Simulation summary

With LDA, we obtain for tetragonal BZrN₂Cl(100) (space group I4̄m2) (5.9 Å thin film) an electron affinity (EA) of 4.7 eV.
Calculations on trigonal AlYSi₂(101̄1) (space group P3̄m1) (13.5 Å thin film) with r2SCAN+SOC (remark: doubtful) yield an average DOS within approximately ±0.2 eV of the Fermi level of 0.415 states/eV per atom.
Calculations on orthorhombic Al₂Zn₂Gd (space group Fmmm) with PBEsol yield a V/N of 18 Å³ per atom.
With r2SCAN50, we obtain for hexagonal Al₂SrP₂ (space group P6₃/mmc) a calculated width of the largest electronic gap close to EF of 2.628 eV and a calculated E_gap (HOMO-LUMO) of 2.628 eV.
With HSE06, we obtain for Lu_Sr in monoclinic CoSr₂B₂O₆ (space group C2/m) (1 of 6 replaced) (remark: not the ground state) a calculated E_gap (HOMO-LUMO) of 1.873 eV, a cell spin magnetic moment of 8 Bohr magnetons and a largest on-site spin moment of 2.688 Bohr magnetons.
With PET-MAD-S 1.6 (machine-learned potential), we obtain for orthorhombic NiBaGe(100) (space group Pnma) (5.9 Å thin film) an E_surf of 0.6 J/m2.
With r2SCAN+rVV10, we obtain for trigonal CoMg₂Br₆ (space group P3̄1m) a largest on-site spin moment of 2.594 Bohr magnetons.
Calculations on tetragonal gadolinium orthoniobate(101) (9.4 Å thin film) with HSE06 yield a magnetic moment per atom of 1.2 μB/atom.